Simulation summary

We ran DFT-PBEsol on the (111) surface of Ti6Ga2C [Fm-3m] (18.7 Å film) and found that its work function φ is 4.3 eV.

When the (001) SrAgTaS4 surface [No. 11] (7.7 Å thick film) is calculated with WC, the CBM depth below vacuum is 3.5 eV.